BEEF-vdW on rescaled rev-vdW-DF2 geometries run on single fluorine atom substituted into the rhodium lattice 4.3 Å beneath the (111) face (remark: the same calculation in rev-vdW-DF2 missed its lab check on pure metals) finished: substitution energy (F taken from gaseous HF minus ½ H2, Rh returned to solid Rh) = 3.67 eV